Calculations on MnGa2PbO6 (R-3) (at 3 GPa) with HSE06 yield a magnetic moment of 0.30 μ_B/atom. With GGA-PBEsol, we obtain for orthorhombic Sc₂GaAl₂Sb₅ (Imm2) an electron band mass of 0.86 m₀. Calculations on trigonal Cd₄S₂SeTe (P3m1) with Stillinger-Weber (force field) yield a lowest optical phonon frequency at Γ (imaginary shown as negative) of 46.36 cm^-1. Calculations on a sheet of FeI2 with HSE03 (remark: doubtful: this k-mesh is coarse for a metal) yield an electron work function of 5.20 eV. Calculations on trigonal ordered SnS₀.₅Te₁.₅ (P3m1) (using the Mo₂STe₃ cell parameters) with GGA-PBE yield a density of states within about 0.2 eV of the Fermi energy of 0.627 states/eV per atom. Calculations on orthorhombic Ti₂TaVS₈ (Cmm2) ((100) in-plane biaxial strain of +0.5%) with GGA-PBEsol yield a magnetic moment of 0.10 μ_B/atom. With GGA-PBE, we obtain for Cs2AgInBr3Cl3 (Cmmm) (remark: doubtful: it includes the strain energy of another functional's geometry) an E − E(Fmm2 ordering) of 32.76 meV/atom. Calculations on trigonal ordered HgS₀.₇₅Se₀.₂₅ (P3m1) with GGA-PBE yield a formation energy from the elements of -0.14 eV atom⁻¹.